First-principles data

compound & case & functional & remark & theoretical mean energy of the minority-spin impurity band in the gap (above the valence band edge) [eV] & theoretical bottom of the minority-spin impurity band in the gap (above the valence band edge) [eV] & theoretical top of the minority-spin impurity band in the gap (above the valence band edge) [eV] & filling of the minority-spin impurity band in the gap [%] & share on C of the minority-spin impurity band in the gap [%] & share on C's neighbors of the minority-spin impurity band in the gap [%] \\
\hline
GaAlAs2 (P-4m2) with a substitutional C concentration of 6.8×10²⁰/cm³ (6.25% of Al lattice sites) & neutral dopants arranged periodically in an ordered alloy, fixed undoped r2SCAN cell, without spin-orbit interaction & TASK on r²SCAN geometries & not checked against measurements & 1.67 & 1.39 & 1.76 & 2 & 22 & 38 \\